{"compound": "slab model of the monoclinic Hf₀.₅Zr₀.₅O₂ (1̄11) surface (P21/c, free-standing, 5 cation layers)", "system": "Hf/Zr/Hf/Zr plane sequence, 2 O replaced per side per 44 Å² cell, with 2 F for every O removed", "method": "r²SCAN+rVV10", "remark": "not checked against measurements", "avg. O bond length (O CN = 3, lower-E_vac side) [Å]": 2.09, "Bader charge averaged over O sites bound to 3 cations on the face of lower vacuum level [e]": -1.29, "avg. O bond length (O CN = 4, lower-E_vac side) [Å]": 2.19, "Bader charge averaged over O sites bound to 4 cations on the face of lower vacuum level [e]": -1.34}
{"compound": "a free-standing (001) film of 6 cation layers cut from polar orthorhombic (Pca21) ZrO2", "system": "polar axis c, with 1 H2O taken up on each face and 1 × (H⁺ taken off on the positive face and H⁺ added on the negative face) per 27 Å² cell", "method": "r²SCAN+rVV10", "remark": "not checked against measurements", "average metal–oxygen bond distance for O bonded to 3 cations at the negatively poled surface [Å]": 2.12, "Bader charge averaged over O atoms bound to 3 cations on the face with negative polarization charge [e]": -1.33, "⟨d(M–OH)⟩ for OH bound to 1 cation on the P− face [Å]": 2.05, "⟨q_Bader⟩ for OH coordinated by 1 cation on the negative polar face [e]": -0.69, "mean length of the bonds from OH to its 2 coordinating metal ions at the negative polar termination [Å]": 2.19, "Bader charge averaged over OH species bonded to 2 cations at the surface with negative bound charge [e]": -0.68}
{"compound": "slab model of the monoclinic HfO₂ (1̄11) surface (P21/c, free-standing, 5 cation layers)", "system": "NH substituted for O on both faces, 4 per face per 44 Å² cell", "method": "r²SCAN+rVV10", "remark": "not checked against measurements", "mean cation–O bond length for 3-coordinate O at the surface [Å]": 2.11, "average Bader charge of 3-fold coordinated surface O [e]": -1.32, "mean cation–O bond length for 4-coordinate O at the surface [Å]": 2.19, "average Bader charge of 4-fold coordinated surface O [e]": -1.36}